r²SCAN+rVV10 predicts that antipolar orthorhombic (Pbca) HfO2 with N on 3.12% of the anion sites and compensating vacancies on 1.56% of the O sites (clamped to the polar phase's (001) plane at -2% biaxial strain, in its own lowest orientation, Hf32O61N2 cell) has a Bader charge of Hf (average) of 2.71 e, a Bader charge of O (average) of -1.37 e and a Bader charge of N (average) of -1.73 e.
LAK on r²SCAN geometries predicts that Zn2SnO4 (P4122) with Ce on 3.12% of the Zn sites (7.7×10²⁰ cm⁻³) (periodic array of neutral dopants, site beside 4 O, at the undoped r2SCAN lattice, no spin-orbit coupling) (remark: not checked against measurements; the relaxation didn't fully converge) has a mean energy of the fourth-lowest majority-spin Ce f level in the conduction band (above the valence band edge) of 5.31 eV, a bottom of the fourth-lowest majority-spin Ce f level in the conduction band (above the valence band edge) of 5.25 eV, a top of the fourth-lowest majority-spin Ce f level in the conduction band (above the valence band edge) of 5.39 eV, a filling of the fourth-lowest majority-spin Ce f level in the conduction band of 0.0 % and a share on Ce of the fourth-lowest majority-spin Ce f level in the conduction band of 90 %.
r²SCAN on r²SCAN+rVV10 geometries predicts that an N atom (bonded to 2 C and Si) of intact adsorbed SiH2(NMe2)2 on bare (111)-oriented copper surface (surface concentration Γ = 1.14 nm⁻²) has an atoms-in-molecules (AIM) charge on N in the ground state of -1.58 e.
r²SCAN+rVV10//rev-vdW-DF2 predicts that the reaction Ru(cymene)(chd)* → Ru(cyclo[C(CH(CH3)2)CHCHC(CH2)CHCH])(chd)* + H* on Ru(0001) precovered with 5.0 O per nm² (1.59 nm² cell, chd: 1,3-cyclohexadiene, cymene: p-cymene) (remark: the same calculation in rev-vdW-DF2 missed its lab check on clean surfaces' barriers; any barrier to entering the layer is left out) has a transition-state energy relative to the gas-phase reactant of -1.50 eV.
PW6B95-D3(BJ)//ωB97X-D3(BJ) predicts that the reactant complex of the gas-phase protolysis Pt(CH3)CpCl2 + HCl → PtCpCl3 + CH4 (singlet) (remark: not checked against measurements) has a ΔH(298 K) relative to separated reactants of -31.6 kJ mol⁻¹.
ωB97M-V/SMD//B3LYP-D4 predicts that Si–Ge bond oxidation by peracetic acid in water (SiF3–Ge(GeH3)3 cluster model of SiGe) (with 3 extra water molecules treated explicitly, 1 mol L⁻¹ etchant, oxidation via a multistep mechanism) (remark: this method missed its lab check) has a G(reactant complex) − G(separated reactants) at 25 °C of 24.9 kJ mol⁻¹, a Gibbs free energy difference ΔG at 25 °C of transition state 1 (Si-O formation accompanied by H transfer) with respect to the sum of the isolated reactants of 37.2 kJ mol⁻¹, a Gibbs free energy at 25 °C of adduct intermediate Int1 referenced to the infinitely separated reactants of 26.7 kJ mol⁻¹, a ΔG(separated reactants → transition state 2) for forming the Si–O bond at 25 °C of 53.5 kJ mol⁻¹, a G(INT2, adduct) − G(separated reactants) at 25 °C of 23.4 kJ mol⁻¹ and a Gibbs energy of the third transition state relative to the separated reactants (Ge-O forms, Si-Ge breaks and O-O breaks, 25 °C) of 44.4 kJ/mol.
r²SCAN+rVV10 gives the reaction O(g) → O(surface) on initially bare Si0.5Ge0.5(100), with buckled dimers (p(2×2)), after adsorbing 9.8 O per nm² (1.23 nm² cell) (remark: this method missed its lab check on metals; a rebuilt layer, which a real surface needn't reach; one random arrangement of the alloy) a mean ΔE_rxn from zero up to this coverage of -7.04 eV.
r2SCAN gives the Hf_Zr–Ta_Zr pair in monoclinic zirconium dioxide (charge +1, atom: O with 1 Ta at 2.07 Å, 2 Zr at 2.18 to 2.32 Å and 1 Hf at 2.29 Å, 2.1 Å from the defect) a QTAIM atomic charge of O in the ground state of -1.32 e and a change in O Bader charge relative to the perfect crystal of 0.04 e.